Computed values

formula  symmetry  functional  E(VB) − E(VB−1) [eV]
C₃H₁₀N₂O₂  Pna2₁, orthorhombic  r2SCAN+rVV10  0.00
HgTiTeO₆  P3̄1c, trigonal  r2SCAN  0.37
KNa₂Tl₃F₆  C2/m, monoclinic  r2SCAN  0.25
LiIO3  Pna21  r2SCAN  0.00
HgBeTe₂  Pmc2₁, orthorhombic  r2SCAN+rVV10  0.25
CsSrBiBr₆  P312, trigonal  r2SCAN+rVV10  0.31
K2Pb(CO3)2  R-3m  r2SCAN  0.03
Cs2KBi2Br9  P-3m1  r2SCAN+rVV10  0.49
BeIn₂Se₄  I4̄2m, tetragonal  r2SCAN+rVV10  0.00
KLiTiSe3  C2/c  r2SCAN+rVV10  0.42
Cs₂Al₂As₂O₇  Imm2, orthorhombic  r2SCAN  0.41
KNaCaSn  F4̄3m, cubic  r2SCAN  0.00